First-principles data

| formula | case | theory | d_C-H [Å] | bonded C–C distance [Å] | d_C-Hf [Å] | Δz above the uppermost heavy atom of the adsorbate-free surface [Å] |
|---|---|---|---|---|---|---|
| α-cristobalite SiO2(101) surface with 4.9 single silanol groups per nm² | C atom (in a molecule with no bond to the surface; bonded to H, 2 C and Hf; one of 10 alike) of intact adsorbed HfCp2Me2, areal coverage of 0.61 per square nanometer | r²SCAN+rVV10 | 1.08 | 1.41 | 2.52 | 1.5 |